Task: estimate the HSE06 ΔSCF on r2SCAN+rVV10 geometries result for a Cl atom (bonded to Al, and to 2 Hf of the surface; Cl-Al 2.26 Å, Cl-surface Hf 2.63 to 3.06 Å) of intact adsorbed AlCl3 on bare (001) surface of monoclinic HfO2 (coverage 0.95 × 10¹⁴ cm⁻²) (remark: not checked against measurements; the surface is metastable, as it has a lower form; at best metastable, as a reacted form is lower).
Answer: core-level Cl 2p3/2 binding-energy shift (relative to Cl bonded to Al in gaseous AlCl3) -1.95 eV